Simulation summary

crystal, case, functional, remark, result
Si(001)–Al₂O₃ interface, O atom (bonded to 3 Al at 1.83 to 1.85 Å; 2.3 Å from the defect's centre; 2.7 Å into the amorphous Al2O3 from the interface) at an O vacancy (charge 0; 2.8 Å into the amorphous Al2O3 from the interface) in a stack, r²SCAN ΔSCF on HSE06 geometries, atoms' shifts narrowly missed their lab check; one small model of the interface, O 1s CLS vs. mean BE inside defect-free a-Al₂O₃ -0.20 eV
amorphous InGaZnO_x (In/Ga/Zn molar ratio 1/3/6), "O atom (neighbours Ga at 1.92 Å (which has 5 O), Zn at 1.97 Å (5 O), Zn at 1.98 Å (4 O), Zn at 2.08 Å (4 O)), defect-free, quenched sample 5", r²SCAN ΔSCF, not checked against measurements; a learned potential made the glass, oxygen 1s core-level binding energy minus its mean value in the film without defects -0.10 eV
a-HfO₂/a-In₃GaZn₂O₈ stack, O atom (bonded to 1 Zn at 1.99 Å and 3 In at 2.10 to 2.27 Å; 0.2 Å from the defect's centre; 4.1 Å into the amorphous In3GaZn2O8 from the interface) at an O vacancy (charge +2; 4.0 Å into the amorphous In3GaZn2O8 from the interface) in a stack, r²SCAN ΔSCF on HSE06 geometries, atoms' shifts narrowly missed their lab check; one small model of the interface; atoms move off their sites; the defect has rebonded away from its first site, O 1s CLS vs. mean BE inside defect-free a-In₃GaZn₂O₈ 0.75 eV
amorphous In-Ga-Zn oxide (In:Ga:Zn = 1:1:4), "O atom (neighbours Ga at 1.88 Å (which has 4 O), Zn at 2.00 Å (4 O), In at 2.21 Å (6 O), Zn at 2.35 Å (4 O)), defect-free, quenched sample 6", HSE06 ΔSCF on r²SCAN geometries, not checked against measurements; a learned potential made the glass, oxygen 1s core-level binding energy minus its mean value in the film without defects 0.38 eV
SiO₂/4H-SiC structure (polar faces) after nitridation, O atom (bonded to 2 Si at 1.61 to 1.68 Å with an angle of 125°; 2.5 Å from the defect's centre; 0.9 Å into the amorphous SiO2 from the interface at the Si face (0001) of 4H-SiC) at an O vacancy with added H (charge +1; 0.8 Å into the amorphous SiO2 from the interface at the Si face (0001) of 4H-SiC) in a stack, r²SCAN ΔSCF on HSE06 geometries, atoms' shifts narrowly missed their lab check; one small model of the interface; a lower structure may be missing, O 1s CLS vs. mean BE inside defect-free a-SiO₂ 0.39 eV
a-Al₂O₃/a-In₃GaZn₂O₈ stack, O atom (bonded to 3 Al at 1.82 to 1.87 Å; 2.0 Å from the defect's centre; 1.3 Å into the amorphous Al2O3 from the interface) at an O vacancy (charge +2; 0.6 Å into the amorphous In3GaZn2O8 from the interface) in a stack, HSE06 ΔSCF, atoms' shifts narrowly missed their lab check; one small model of the interface; includes a wider rearrangement of the stack; atoms move off their sites, O 1s CLS vs. mean BE inside defect-free a-Al₂O₃ 1.33 eV